| compound | space group | system | functional | remark | result |
|---|---|---|---|---|---|
| Ag3LaSi2 | P6/mmm, #191 | - | MACE-MPA-0 (machine-learned potential) | - | formation energy -0.12 eV per atom |
| HfSiGe2 | P3m1, #156 | - | MACE-MPA-0 (machine-learned potential) | - | lowest optical phonon at the zone centre (negative if imaginary) -54.50 cm⁻¹ |
| AuAg3 | Pm-3m, #221 | fixed Ag3In cell | PBE | - | mean distance to the nearest neighbour 2.996 Å; mean distance from the Au site to its 12 nearest neighbours 2.996 Å |
| ordered Hf0.75Ti0.25O2 | I-42m, #121 | - | HSE06 | - | calculated band gap 5.11 eV |
| PbZnO2 | P4mm, #99 | - | GLLB-SC | - | mean electron effective mass 0.38 electron masses |
| Al2YLaO6 | R32, #155 | shear strain of +5.4% between the [1-100] and [0001] directions | HSE06@PBE | - | calculated band gap 5.76 eV |
| PbVCs2I6 | Fm-3m, #225 | - | PBEsol | - | bulk modulus 22 GPa |
| TiFe2BaO6 | R3, #146 | - | PBE | doubtful: it includes the strain energy of another functional's geometry | formation energy -2.06 eV per atom |
| Co4InTl | P-6m2 | - | LDA | - | density of states within about 0.2 eV of the Fermi level 1.812 states/eV per atom; spin polarisation near the Fermi level -66.90 %; largest spin moment on one atom 1.291 μB |
| Co9Rh2Ir | P-62m, #189 | biaxially strained by +2.25% in the (0001) plane, cell otherwise fixed | PBEsol | - | net magnetic moment 1.42 μB per atom |
| Zn7S4Se3 | R3m, #160 | - | optB88-vdW | - | mean electron effective mass 0.13 electron masses |
| Ca2HfSnO6 | Pmm2 | - | PBEsol | doubtful | hole mass (harmonic mean over directions) 1.605 m_e |